DFT results

r2SCAN with a full core hole gives an O atom (neighbours Ga at 1.95 Å (which has 6 O), Ga at 2.00 Å (5 O), Ga at 2.02 Å (5 O), In at 2.33 Å (6 O)) in amorphous In-Ga-O with In:Ga = 1:1 (pristine, quenched model 5, 1 eV broadening, energies calibrated against the measured ZnO peak) (remark: such values missed their lab check; a learned potential made the glass) an oxygen K-edge photoabsorption onset (defined by σ reaching 0.25 Mb) of 532.63 eV, an O K-edge XAS centroid (528–548 eV) of 538.74 eV, a position of the 1st of 3 absorption peaks at the O K edge of 534.8 eV, a hν at the 2nd of 3 O K-edge absorption maxima of 537.1 eV and an O K-edge XANES peak position (peak 3 of 3) of 540.0 eV. transition-state theory with Eckart tunneling on r2SCAN-D4//ωB97X-D3(BJ) predicts that the gas-phase protolysis Sn(CH3)3I + HI → Sn(CH3)2I2 + CH4 (remark: the same calculation in ωB97M-V missed its lab check on rates) has a log10(k_∞/cm³ molecule⁻¹ s⁻¹) at 100 °C of -22.5, a log10(k_∞/cm³ molecule⁻¹ s⁻¹) at 200 °C of -20.7, a log10(k_∞/cm³ molecule⁻¹ s⁻¹) at 300 °C of -19.5 and a log10(k_∞/cm³ molecule⁻¹ s⁻¹) at 400 °C of -18.6. r2SCAN predicts that an unsupported (0001) film with a thickness of 1.28 nm, made of hexagonal tungsten carbide (P-6m2, #187) (9 atomic layers, W-terminated on both sides, ordered N adlayer of 6.8 atoms/nm² on the top surface) (remark: not checked against measurements) has a surface binding energy per adsorbed N atom with respect to ½ N2 (negative if favourable, not ZPE-corrected) of -1.86 eV. LDA gives an antiparallel bilayer of CdCl2 on GaSe midway between AbbA BaC and AbbA CbA stacking (atomic planes listed from the bottom, A/B/C for anions, layers strained to share one in-plane unit cell) (remark: not checked against measurements) a ΔE vs. AbbA BaC stacking of 12.68 meV per unit cell, a van der Waals gap (distance between facing atomic planes) of 3.131 angstrom and a potential step ΔV (upper minus lower vacuum) of 50.4 mV. r2SCAN gives a complex of a lithium dopant on a gallium site and a silicon dopant on a gallium site in beta-gallium(III) oxide (charge -1, at a 4-fold site of Ga and a 6-fold site of Ga, C1 symmetry, local vibrational mode: the 2nd highest of 4, mainly a stretch of O-Si) (remark: its lab check passed, but had no case like this) a ²⁸Si→³⁰Si isotope shift of the harmonic frequency for the defect's Si atom of -9.7 1/cm and a harmonic wavenumber shift Δν for ¹⁸O-for-¹⁶O substitution at one oxygen atom 1.66 Å from the defect's silicon of -15.6 1/cm. r2SCAN predicts that a native oxygen interstitial in wurtzite zinc oxide (P6_3mc, #186) (spin-polarized, total moment 1 μB at charge state +1 and 0 μB at charge state 0) (remark: one charge would lose its carrier to a band) has a ΔQ (+1/0) of 2.29 amu^½ Å and a largest atom displacement on changing charge state, +1/0 of 0.21 angstrom. transition-state theory on RPBE with r2SCAN+rVV10's prefactor gives a single Rh atom adsorbed at an A-type, square-microfaceted step of Os(0001) (remark: the same calculation in r2SCAN+rVV10 missed its lab check on barriers) a per-path rate constant for interlayer hopping down the step at 25 °C of 36 s⁻¹, a per-path rate constant for interlayer hopping down the step at 100 °C of 5600 s⁻¹, a per-path rate constant for interlayer hopping down the step at 250 °C of 1.8e+06 s⁻¹ and a per-path rate constant for interlayer hopping down the step at 400 °C of 4.3e+07 s⁻¹. DD-r2SCAN gives a complex of a gold substitutional and a bismuth substitutional in diamond cubic silicon (spin-polarized, total moment 0 μB at charge state 0 and 1 μB at charge state -1) (remark: the spin is unsure; such barriers missed their lab check, and real ones can be far lower) a classical electron capture barrier at charge 0 from the configuration coordinate diagram of 0.39 eV, an activation barrier for capture of an electron at charge 0, Marcus model of 0.31 eV and a Marcus barrier for hole capture in charge state -1 of 0.84 eV. PBEsol predicts that tantalum at an interstitial site in wurtzite gallium nitride (net charge +3 e) (remark: rough, as a distortion around the defect is nearly unstable) has a spring constant along the Ta–N axis for each of the 2 nearest N atoms of 15.5 eV/Å², a Ta–N stretching force constant for the 3rd nearest N atom of 14.8 eV/Å², a Ta–N stretching force constant for the 4th nearest N atom of 1.5 eV/Å² and a spring constant for stretching between tantalum and the closest gallium atom of 15.3 eV/Å². HSE06 on r2SCAN geometries gives an O atom (bonded to 1 In and 3 Zn; 2.28 Å from the defect) at interstitial H (charge +1; as a hydroxyl; nearest metals Zn at 2.4 Å, Zn at 2.4 Å, Zn at 2.5 Å, Zn at 2.8 Å and Zn at 2.8 Å) in amorphous In-Zn-O with In:Zn = 1:5 (remark: such values missed their lab check; a learned potential made the glass) a ¹⁷O QCC (C_Q) of -3.01 MHz. r2SCAN+rVV10 predicts that a surface O atom (bonded to 3 Mo, and to Zr of the adsorbate; 0.2 Å above the adsorbate-free surface's top heavy atom; one of 2 alike) beside reacted Zr(NEtMe)4 (split into C9H24N3Zr (on Mo and O) and C3H8N (on Mo)) on Mo(110) with one threefold-site O atom per two top-layer Mo atoms (2×1 periodicity) (at a coverage of 0.55/nm²) (remark: other products may be lower) has a smallest bonded O–Mo distance of 2.06 angstrom, a maximum bond distance r_max(O–Mo) of 2.14 angstrom and a bond length between surface O and adsorbate Zr of 2.33 angstrom. ωB97M-V//r2SCAN+rVV10 gives the reaction O-H* + Ti(NMe2)4 → O-Ti(NMe2)3* + HNMe2 (first ligand exchange) on GaAs(110) surface with every top-layer Ga capped by one OH and every top-layer As capped by one H (1.35 nm² simulation cell) (remark: r2SCAN+rVV10 missed its lab check on barriers) a forward reaction barrier from the adsorbed state of 0.37 eV, a TS energy vs. separated reactants of -0.66 eV and an E_a,rev (from adsorbed products) of 0.87 eV. PBE0-D3(BJ)/SMD//B3LYP-D4 gives Al-N bond oxidation in an aqueous medium with H2O2 as the oxidizing agent (AlN represented by an AlCl2(H2O)-NH2 cluster) (extra explicit H2O: 3, etchant: 1 mol/L, reaction type: multistep oxidation) (remark: this method missed its lab check; B3LYP-D4 and ωB97M-V disagree, so the saddle may be misplaced; the metal has fewer neighbors than in many solids, so may react far more easily than its film; the metal may hold too few waters; ωB97M-V's barriers on metals are below measured ones) a Gibbs free energy barrier at 25 °C (largest rise from the reactants or any preceding minimum) of 148.2 kJ mol⁻¹ and a log10 of the Eyring rate constant per bond (s⁻¹) at 25 °C and 1 M etchant of -13.2. harmonic transition-state theory on optB88-vdW//rev-vdW-DF2 gives the reaction Si2Cl6* → 2 SiCl3* on Si-terminated CoSi2(111) precovered with 16.1 Si per nm² (1.12 nm² cell) (remark: the same calculation in rev-vdW-DF2 missed its lab check on clean surfaces' barriers; a lower path, on which other bonds change too, may exist; only an estimate, as no saddle converged; may be too fast, as any rise to the separated fragments isn't counted) a log10(k_1/s⁻¹), forward step, T = 200 °C of -1.7, a log10(k_1/s⁻¹), forward step, T = 300 °C of 0.9, a log10(k_1/s⁻¹), forward step, T = 400 °C of 2.7 and a log10 of the reaction probability per incident gas molecule at 300 °C of -11.0. r2SCAN+rVV10 predicts that Sn_5 cluster on Ru(0001) fully covered with H occupying the fcc hollow sites (before reaction with the surface) (remark: this method missed its lab check) has an energy change on going from the flat-lying to the heaped or upright form of 1.57 eV. r2SCAN with a full core hole gives an O atom (neighbours Ga at 1.92 Å (which has 4 O), Ga at 1.95 Å (4 O), Ga at 1.98 Å (4 O), Zn at 2.22 Å (4 O)) in amorphous Ga-Zn-O with Ga:Zn = 1:1 (pristine, quenched model 5, 1 eV broadening, energies calibrated against the measured ZnO peak) (remark: not checked against measurements; a learned potential made the glass) an O K-edge σ_abs at peak 1 of 2 of 1.72 Mb and a peak absorption cross section at the oxygen K edge (2nd peak out of 2) of 0.94 Mb. r2SCAN predicts that zinc and tungsten co-doped ZrO2, antipolar orthorhombic phase (Pbca), at 6.25% and 6.25% of cation sites, respectively (zero stress, one Zr28Zn2W2O64 special quasirandom structure (SQS)) (remark: not checked against measurements) has a pseudocubic lattice parameter, shortest axis of 5.024 angstrom, an intermediate pseudocubic lattice parameter of 5.085 angstrom and a length of the longest pseudocubic cell edge of 5.247 angstrom. HSE06 on r2SCAN+rVV10 geometries predicts that Pca2₁ HfO2 with Sr on 6.25% and Ta on 12.5% of the cation sites (no applied stress, Hf26Ta4Sr2O64 quasirandom supercell (one configuration), homogeneous reversal via polar-spacer layer interchange) has a computed bandgap (at the transition state) of 5.43 eV. LAK on r2SCAN geometries gives an In atom (bonded to 5 O; 3.03 Å from the defect) at an O vacancy (charge +2; the missing O was bonded to 3 In; nearest metals In at 2.5 Å, In at 2.6 Å, In at 3.0 Å, Zn at 3.2 Å and Zn at 3.4 Å) in amorphous phase of In-Ga-Zn-O with 3:1:2 cation stoichiometry (remark: such values missed their lab check, which had only other elements; a learned potential made the glass) a ¹¹⁵In NQCC (C_Q) of 436 MHz. harmonic transition-state theory on r2SCAN+rVV10//rev-vdW-DF2 gives the reaction Ni(CH2CHCH2)(Cp)* → Ni(cyclo[CCHCHCHCH])(CH2CHCH2)* + H* on Ni/Si-terminated NiSi(111) precovered with 2.6 H per nm² (periodic surface cell of 1.16 square nanometres) (remark: the same calculation in rev-vdW-DF2 missed its lab check on clean surfaces' barriers; the layer rearranges into a higher form than its reference, and a lower one may exist; may be too fast, as any rise to the separated fragments isn't counted) a log10(k_1/s⁻¹), forward step, T = 200 °C of 5.0, a log10(k_1/s⁻¹), forward step, T = 300 °C of 6.5 and a log10(k_1/s⁻¹), forward step, T = 400 °C of 7.6. optB88-vdW on rev-vdW-DF2 geometries predicts that an ordered monolayer of the carboxylic acid C5H10O2 (R-COOH → RCOO* + H*, R = butyl, H* on a surface anion) on bare α-Al2O3(0001) (remark: not checked against measurements; a small difference, which magnifies errors) has an energy change per molecule added on taking the packing density from 2.56 to 3.41 per nm² (negative if energy is released) of -2.7 eV and an energy change per molecule added on taking the packing density from 3.41 to 5.11 per nm² (negative if energy is released) of -2.4 eV. PBEsol predicts that Pd_2/ML-MoSe2 (ML = monolayer) (lowest-energy structure found, unreacted with the surface) (remark: the same calculation in r2SCAN+rVV10 missed its lab check) has an energy released per atom when isolated adatoms aggregate into the cluster (positive if exothermic) of 0.05 eV, an E_detach (one atom to an isolated adatom) of 0.09 eV, a per-atom energy with the bulk metal as zero of 1.81 eV and a binding energy per atom relative to free atoms (positive = bound) of 2.64 eV. optB88-vdW//rev-vdW-DF2 gives bond cleavage in SiBr3CH3* to yield SiBr3* and CH3* on the Si-terminated TiSi(210) slab (bulk cell with b < c < a) (remark: not checked against measurements) a ΔE_r (each adsorbed species calculated separately) of -0.71 eV. PBEsol on rescaled r2SCAN geometries predicts that boron at an interstitial site in trigonal Ni2Al3 (P-3m1, #164) (a further low-energy defect structure, host Ni dislodged to an off-lattice position by B taking its site, 8 Al and 3 Ni around the B atom, which lies 0.23 Å from the closest ideal Ni site) (remark: not checked against measurements; the lowest interstitial has a host atom off its site, which may take a high barrier to reach) has a ZPE-uncorrected site energy measured from the r2SCAN-preferred boron site (coordination of 8 Al and 3 Ni, host nickel displaced off the lattice sites) of 0.04 eV.